First-principles data

Formula & Space group & Case & Method & Remark & Result \\
\hline
Hf2Si & I4/mcm & vacancy on the Hf sublattice & PBEsol + dilute-defect thermodynamics with r2SCAN vibrations & the same calculation in r2SCAN missed its lab check on diffusion in compounds & log10 of the equilibrium concentration per lattice site at 400 °C (stoichiometric crystal) -28.6; log10 of the equilibrium concentration per lattice site at 400 °C (0.2 at.% excess Hf) -35.5; log10 of the equilibrium concentration per lattice site at 400 °C (0.2 at.% excess Si) -23.3 \\
IrZr & Cmcm & - & TASK & not checked against measurements & product ρλ of resistivity and mean free path (constant mean free path, along a) 9.53 ×10⁻¹⁶ Ω m²; product ρλ of resistivity and mean free path (constant mean free path, along b) 48.0 ×10⁻¹⁶ Ω m²; product ρλ of resistivity and mean free path (constant mean free path, along c) 20.4 ×10⁻¹⁶ Ω m²; product ρλ of resistivity and mean free path (constant mean free path, averaged over directions) 17.2 ×10⁻¹⁶ Ω m² \\
hexagonal GaN & - & O interstitial, charge -2, no free-carrier scattering, averaged over directions & PBEsol (partly with r2SCAN force constants) + T-matrix and Boltzmann transport & the same calculation in r2SCAN missed its lab check on dopants that give free carriers; the defect's scattering is probably a little low & lattice thermal conductivity at 300 K (1e17 defects/cm³) 224 W/(m K); lattice thermal conductivity at 300 K (1e18 defects/cm³) 219 W/(m K); lattice thermal conductivity at 300 K (1e19 defects/cm³) 185 W/(m K); lattice thermal conductivity at 300 K (1e20 defects/cm³) 93.0 W/(m K); lattice thermal conductivity at 300 K (1e21 defects/cm³) 30.5 W/(m K) \\
NiSi(010) (Pnma, b < a and b < c) with 14.2 Cl atoms per nm² adsorbed on the clean surface & - & 1.13 nm² cell & r2SCAN+rVV10 & a rebuilt layer, which a real surface needn't reach; the starting surface has a lower form & work function 4.67 eV; change in work function from the unmodified surface -0.11 eV \\